First-principles data

compound	space group	system	method	G_Hill [GPa]	modulus of elasticity (Hill average) [GPa]	stiffness matrix element C11 [GPa]	stiffness matrix element C12 [GPa]	stiffness matrix element C13 [GPa]	stiffness matrix element C33 [GPa]
VIr3Ga2	P4/mmm	at 5 GPa	SevenNet-l3i5 (machine-learned potential)	46.34	131.1	342.2	194.7	227.2	326.2